Simulation summary

We ran rev-vdW-DF2 on Ti(HCl)Cp(NH)Cl2 adsorbed on N/Ti-terminated TiN(100) (remark: a bond is so stretched that an adsorbate may be little more than its pieces; some starts fell apart, so it may be short-lived) and found that its shortest interfacial Ti–N bond, adsorbate Ti to surface N is 1.98 Å, its shortest adsorbate-surface Ti-Ti bond length is 2.81 Å, its shortest interfacial C–Ti bond, adsorbate C to surface Ti is 2.42 Å, its shortest interfacial Cl–Ti bond, adsorbate Cl to surface Ti is 2.49 Å, its shortest interfacial N–Ti bond, adsorbate N to surface Ti is 2.02 Å and its largest C-C bond length inside the adsorbate is 1.47 Å.